{"formula": "an O vacancy near the interface of Al2SiO5 on GaN(0001)", "case": "1.1 Å into the amorphous Al2SiO5 from interface 2, the N face, (000-1), of GaN against Al2SiO5, total charge 0, reaction: among the atoms of the O vacancy + H2, a step that breaks Al-Si and H-H and forms Al-H, Al-H, Al-H, O-Si and Si-H", "xc": "RPBE", "remark": "one path at one site in one model; a more direct path may be much lower; not checked against measurements", "forward barrier height [eV]": 1.68, "backward barrier [eV]": 1.76}
{"formula": "a Si dangling bond (backed by three Si) near the interface of HfSiO4 on Si(001)", "case": "0.6 Å into the Si from interface 1, the upper (001) face of Si against HfSiO4, total charge +1, reaction: Si-H + H in a bond of the channel → bare Si + H2", "xc": "HSE06 hybrid DFT", "remark": "one path at one site in one model; the H2 is bound to the site; the reactants have a lower arrangement; this method missed its lab check", "forward barrier height [eV]": 0.78, "energy of reaction (final minus initial state) [eV]": 0.28}
{"formula": "near-interface Ge dangling bond with three O back-bonds at GeO₂/Ge(001)", "case": "3.7 Å into the amorphous GeO2 from interface 2, total charge 0, reaction: Ge-Cl + H2O → Ge-OH + HCl", "xc": "RPBE", "remark": "one path at one site in one model; an end point may not be fully relaxed; not checked against measurements", "forward barrier height [eV]": 0.57, "backward barrier [eV]": 1.20, "energy of reaction (final minus initial state) [eV]": -0.64}
{"formula": "dangling bond on an In atom bonded to two As and one O, close to the interface of In-terminated InAs(001) with Al₂O₃", "case": "0.7 Å into the InAs from interface 2, the lower cation-terminated (001) face of InAs against Al2O3, total charge 0, reaction: among the atoms of In• + HF, a step that breaks In-As and F-H and forms In-O, In-H and Al-F", "xc": "HISS", "remark": "one path at one site in one model; a more direct path may be much lower; not checked against measurements", "forward barrier height [eV]": 0.24}
{"formula": "a Si dangling bond (backed by three Si) near the interface of Al2O3 on Si(001)", "case": "0.5 Å into the Si from interface 2, the lower (001) face of Si against Al2O3, total charge 0, reaction: among the atoms of Si-Cl + H2O, a step that breaks Si-Cl, Al-O and O-H and forms Si-O, Al-Cl and O-H", "xc": "HSE06 hybrid DFT", "remark": "one path at one site in one model; a more direct path may be much lower; more than one step, with one saddle converged; not checked against measurements", "forward barrier height [eV]": 0.55}
{"formula": "unsaturated bond on a Si atom bonded to three other Si atoms, close to the interface of HfO₂ on Si(001)", "case": "0.7 Å into the Si from interface 2, the lower (001) face of Si against HfO2, total charge 0, reaction: Si• + HF → Si-F + H", "xc": "HISS", "remark": "one path at one site in one model; the released atom ends up bonded, not free; more than one step, with one saddle converged; the reactants have a lower arrangement; a carrier stays in the bands, so the reacting atoms have another charge; not checked against measurements", "forward barrier height [eV]": 0.25}
{"formula": "near-interface Si-O bond in nitrided SiO₂ on Si(001)", "case": "0.9 Å into the amorphous SiO2 from interface 1, total charge 0, reaction: among the atoms of Si-O + HF, a step that breaks F-H and forms Si-F and O-H", "xc": "HSE06 hybrid DFT", "remark": "one path at one site in one model; a more direct path may be much lower; not checked against measurements", "forward barrier height [eV]": 1.69, "backward barrier [eV]": 0.60}
{"formula": "an O vacancy near the interface of orthorhombic HfO2(100) on amorphous SiO2", "case": "1.9 Å into the amorphous SiO2 from interface 1, total charge 0, reaction: Si-Si + H2 → Si-H + H-Si", "xc": "HSE06 hybrid DFT", "remark": "one path at one site in one model; may include a change elsewhere in the stack; not checked against measurements", "forward barrier height [eV]": 2.41}
{"formula": "Si dangling bond (Si₂Ge back-bonds) near the interface of SiO₂ with Si₀.₇₅Ge₀.₂₅(110) strained to the Si lattice", "case": "0.8 Å into the Si0.75Ge0.25 from interface 2, total charge 0, reaction: Si• + HF → Si-F + H", "xc": "HISS", "remark": "one path at one site in one model; the released atom ends up bonded, not free; not checked against measurements", "forward barrier height [eV]": 1.57, "backward barrier [eV]": 1.40, "energy of reaction (final minus initial state) [eV]": 0.17}
{"formula": "a Ga dangling bond (backed by two As and one O) near the interface of Al2O3 on cation-terminated In0.5Ga0.5As(001)", "case": "0.5 Å into the In0.5Ga0.5As from interface 1, the upper cation-terminated (001) face of In0.5Ga0.5As against Al2O3, total charge 0, reaction: Ga-H → bare Ga + H on a nearby anion", "xc": "HSE06 hybrid DFT", "remark": "one path at one site in one model; not checked against measurements", "forward barrier height [eV]": 1.24, "backward barrier [eV]": 0.36, "energy of reaction (final minus initial state) [eV]": 0.87}
{"formula": "a C dangling bond (backed by three Si, a C adatom over a second-layer C) near the interface of nitrided SiO2 on the polar faces of 4H-SiC", "case": "0.5 Å into the amorphous SiO2 from interface 1, the Si face, (0001), of 4H-SiC against nitrided SiO2, total charge 0, reaction: C-H → bare C + H in a nearby bond", "xc": "RPBE", "remark": "one path at one site in one model; more than one step, with one saddle converged; a lower spin state wasn't relaxed; the same calculation in HSE06 missed its lab check", "forward barrier height [eV]": 5.06}
{"formula": "O-vacancy defect near the interface between HfO₂ and GaN(0001)", "case": "0.8 Å into the amorphous HfO2 from interface 1, the Ga face, (0001), of GaN against HfO2, total charge +1, reaction: H in the O vacancy → the vacancy + H on a nearby anion", "xc": "HSE06 hybrid DFT", "remark": "one path at one site in one model; not checked against measurements", "forward barrier height [eV]": 1.98}